First-principles data

Cu2Se (copper(I) selenide) (C2/m), cell parameters taken from Cu2Te by rVV10 -> mean distance to the closest neighbouring atom 2.509 angstrom, mean bond length between the Se site and its 6 nearest neighbours 2.607 angstrom
PtHfO4 (I41md), cell parameters taken from GePtO4 by HSE06 -> mean distance to the closest neighbouring atom 1.897 angstrom, mean bond length between the Hf site and its 6 nearest neighbours 1.968 angstrom
GeSiO4 (P2221), cell parameters taken from SnSiO4 by HSE06 -> mean distance to the closest neighbouring atom 1.665 angstrom, mean bond length between the Ge site and its 4 nearest neighbours 1.741 angstrom
PtAg2F6 (R-3), +0.75% shear, axes [1-100] and [0001] by r2SCAN -> mean distance to the closest neighbouring atom 2.056 angstrom, shortest Ag nearest-neighbour distance 2.436 angstrom, maximum first-shell Ag–neighbour separation r_max 2.635 angstrom